Computed values

Task: estimate the r²SCAN result for ZrHfSi2 (Pmmm) (remark: doubtful: it includes the strain energy of another functional's geometry).
Answer: formation energy -0.49 eV atom⁻¹

Q: What does PBE+D3(BJ) give for rhombohedral GaBiSe2Te (R3m, no. 160)?
A: The formation energy is -0.31 eV atom⁻¹.

Q: What does GGA-PBEsol give for hexagonal AlGaSc2O6 (P-6m2, no. 187)?
A: The formation energy is -3.07 eV atom⁻¹.

When InS (Pnnm) is measured, the formation enthalpy is -0.716 eV/atom (298 K).
Q: What does GGA-PBEsol give for orthorhombic indium monosulfide (Pnnm, no. 58) (relaxed from the Pnnm structure)?
A: The formation energy is -0.55 eV atom⁻¹.

Task: estimate the GGA-PBE result for trigonal Al2Zr4CO (P-3m1, no. 164) (remark: doubtful: it includes the strain energy of another functional's geometry).
Answer: formation energy -1.07 eV atom⁻¹

Q: What does r²SCAN give for rhombohedral ReSSe (R3m, no. 160) (remark: doubtful: it includes the strain energy of another functional's geometry)?
A: The formation energy is -0.19 eV atom⁻¹.

Task: estimate the GGA-PBE result for trigonal PtHfSSe3 (P3m1, no. 156) (remark: doubtful: it includes the strain energy of another functional's geometry).
Answer: formation energy -0.94 eV atom⁻¹

Q: What does SCAN give for trigonal Sn2W2S3Se5 (P3m1, no. 156) (remark: doubtful: it includes the strain energy of another functional's geometry)?
A: The formation energy is -0.23 eV atom⁻¹.

Q: What does GGA-PBEsol give for rhombohedral ZnCuO2 (R-3m, no. 166)?
A: The formation energy is -0.88 eV atom⁻¹.

Task: estimate the GGA-PBE result for orthorhombic Mo3NbSe8 (Pmm2, no. 25) (remark: doubtful: it includes the strain energy of another functional's geometry).
Answer: formation energy -0.71 eV atom⁻¹

In experiments on ScN (Fm-3m), the formation enthalpy is -285 kJ/mol (298 K).
Task: estimate the GGA-PBEsol result for hexagonal scandium nitride (P-6m2, no. 187).
Answer: formation energy -1.57 eV atom⁻¹

Task: estimate the GGA-PBEsol result for rhombohedral Cu2NiPt (R3m, no. 160).
Answer: formation energy -0.01 eV atom⁻¹

Task: estimate the GGA-PBE result for tetragonal Hf2SrBaO6 (P4/mmm, no. 123) (remark: doubtful: it includes the strain energy of another functional's geometry).
Answer: formation energy -3.41 eV atom⁻¹

Task: estimate the GGA-PBE result for monoclinic cadmium hafnate (Cm, no. 8).
Answer: formation energy -2.37 eV atom⁻¹

Task: estimate the GGA-PBEsol result for K2CuBiI6 (Fm-3m).
Answer: formation energy -0.90 eV atom⁻¹

Q: What does MACE-MPA-0 (machine-learned potential) give for Pt3Zn3AlIn (Amm2)?
A: The formation energy is -0.45 eV atom⁻¹.

Q: What does MACE-MPA-0+D3(BJ) (machine-learned potential) give for trigonal Ge2S3Se (P3m1, no. 156)?
A: The formation energy is -0.30 eV atom⁻¹.

Task: estimate the rSCAN result for orthorhombic FeCuF4 (Cmmm, no. 65) (remark: doubtful: it includes the strain energy of another functional's geometry).
Answer: formation energy -2.16 eV atom⁻¹

Task: estimate the PET-OMat-S (machine-learned potential) result for monoclinic AlGa4In3P8 (Pm, no. 6).
Answer: formation energy -0.36 eV atom⁻¹

Task: estimate the GGA-PBEsol result for orthorhombic AgCo (Cmmm, no. 65).
Answer: formation energy 0.54 eV atom⁻¹

Task: estimate the GGA-PBE result for monoclinic platinum diphosphide (C2/c, no. 15) (remark: doubtful: it includes the strain energy of another functional's geometry).
Answer: formation energy -0.61 eV atom⁻¹

Task: estimate the MACE-MPA-0+D3(BJ) (machine-learned potential) result for Y2SiGeO7 (Cm).
Answer: formation energy -3.14 eV atom⁻¹

Task: estimate the RPBE result for tetragonal Bi4MnHfCa2 (P-4m2, no. 115).
Answer: formation energy -0.34 eV atom⁻¹

Task: estimate the MACE-MPA-0 (machine-learned potential) result for HfZrTi2N4 (Pmm2).
Answer: formation energy -1.69 eV atom⁻¹